## β-Si$_3$N$_4$ [P6$_3$/m], Sb on the N site, N sublattice position coordinated by 3 Si atoms, mean separation 1.74 Å, total spin magnetization 0 μB (charge state +4), 1 μB (charge state +3)
r2SCAN results
remark: it has rearranged away from the named sites; an unsure charge correction; one charge would lose its carrier to a band; such values missed their lab check
reorganisation energy λ for q = +4, starting at the q = +3 equilibrium geometry: 0.73 eV
S (q = +4, from the q = +3 geometry): 22
ħω_eff, charge state q = +4, along the +4/+3 configuration coordinate: 26 meV
reorganisation energy λ for q = +3, starting at the q = +4 equilibrium geometry: 0.81 eV
S (q = +3, from the q = +4 geometry): 23
ħω_eff, charge state q = +3, along the +4/+3 configuration coordinate: 28 meV

## diamond cubic Si [Fd$\bar{3}$m], substitutional Mo dopant, total magnetization (μB): 2 for q = 0, 1 for q = -1
HISS results
remark: one charge would lose its carrier to a band; such values missed their lab check
reorganisation energy λ for q = 0, starting at the q = -1 equilibrium geometry: 0.06 eV
S (q = 0, from the q = -1 geometry): 1.8
ħω_eff, charge state q = 0, along the 0/-1 configuration coordinate: 36 meV
reorganisation energy λ for q = -1, starting at the q = 0 equilibrium geometry: 0.06 eV
S (q = -1, from the q = 0 geometry): 1.7
ħω_eff, charge state q = -1, along the 0/-1 configuration coordinate: 37 meV

## 4H-SiC, Mg on the Si site, Si(k) site, total magnetization 3 μ_B (q = +1) and 2 μ_B (q = 0)
HISS results
remark: such values missed their lab check
reorganisation energy λ for q = +1, starting at the q = 0 equilibrium geometry: 0.40 eV
S (q = +1, from the q = 0 geometry): 6.0
ħω_eff, charge state q = +1, along the +1/0 configuration coordinate: 59 meV
reorganisation energy λ for q = 0, starting at the q = +1 equilibrium geometry: 0.46 eV
S (q = 0, from the q = +1 geometry): 6.3
ħω_eff, charge state q = 0, along the +1/0 configuration coordinate: 66 meV

## monoclinic HfO$_2$ [P2$_1$/c], Os on the Hf site, total magnetization (μB): 1 for q = -1, 0 for q = -2
DD-r2SCAN results
remark: such values missed their lab check
reorganisation energy λ for q = -1, starting at the q = -2 equilibrium geometry: 1.20 eV
S (q = -1, from the q = -2 geometry): 39
ħω_eff, charge state q = -1, along the -1/-2 configuration coordinate: 26 meV
reorganisation energy λ for q = -2, starting at the q = -1 equilibrium geometry: 1.00 eV
S (q = -2, from the q = -1 geometry): 36
ħω_eff, charge state q = -2, along the -1/-2 configuration coordinate: 22 meV

## α-quartz SiO$_2$ [P3$_2$21], Y on the Si site, total magnetization (μB): 2 for q = +1, 1 for q = 0
DD-r2SCAN results
remark: it has rearranged away from the named sites; the same atoms are lower as another defect; such values missed their lab check
reorganisation energy λ for q = +1, starting at the q = 0 equilibrium geometry: 1.80 eV
S (q = +1, from the q = 0 geometry): 73
ħω_eff, charge state q = +1, along the +1/0 configuration coordinate: 21 meV
reorganisation energy λ for q = 0, starting at the q = +1 equilibrium geometry: 1.99 eV
S (q = 0, from the q = +1 geometry): 67
ħω_eff, charge state q = 0, along the +1/0 configuration coordinate: 26 meV

## wurtzite GaN [P63mc], Li on Ga's site next to a vacancy of N, net spin 1 μB at charge 0 and 0 μB at charge -1, in a metastable form at charge -1
r2SCAN results
remark: one charge is never the lowest (negative U); from an extrapolated curve; such values missed their lab check
reorganisation energy λ for q = 0, starting at the q = -1 equilibrium geometry: 0.73 eV
S (q = 0, from the q = -1 geometry): 30

## InGaZnO$_4$ [P2/m], F–H complex (F$_{i}$–H$_{i}$), cation-ordered structure, total magnetic moment 2 μB for q = +2 and 1 μB for q = +1
HISS results
remark: the same atoms are lower as another defect; from an extrapolated curve; such values missed their lab check
reorganisation energy λ for q = +2, starting at the q = +1 equilibrium geometry: 1.30 eV
S (q = +2, from the q = +1 geometry): 37

## wurtzite AlN, Y–vacancy complex (Y$_{Al}$–Vac$_{Al}$), total magnetization (μB): 3 for q = 0, 2 for q = -1
HISS results
remark: the spin is unsure; such values missed their lab check
reorganisation energy λ for q = 0, starting at the q = -1 equilibrium geometry: 0.72 eV
S (q = 0, from the q = -1 geometry): 11
ħω_eff, charge state q = 0, along the 0/-1 configuration coordinate: 55 meV
reorganisation energy λ for q = -1, starting at the q = 0 equilibrium geometry: 0.71 eV
S (q = -1, from the q = 0 geometry): 11
ħω_eff, charge state q = -1, along the 0/-1 configuration coordinate: 57 meV

## hexagonal La$_2$O$_3$ [P$\bar{3}$m1], O vacancy defect, O sublattice position coordinated by 6 La atoms, mean separation 2.73 Å, total spin magnetization 1 μB (charge state +1), 0 μB (charge state 0)
r2SCAN results
remark: such values missed their lab check
reorganisation energy λ for q = +1, starting at the q = 0 equilibrium geometry: 0.59 eV
S (q = +1, from the q = 0 geometry): 16
ħω_eff, charge state q = +1, along the +1/0 configuration coordinate: 25 meV
reorganisation energy λ for q = 0, starting at the q = +1 equilibrium geometry: 0.58 eV
S (q = 0, from the q = +1 geometry): 16
ħω_eff, charge state q = 0, along the +1/0 configuration coordinate: 25 meV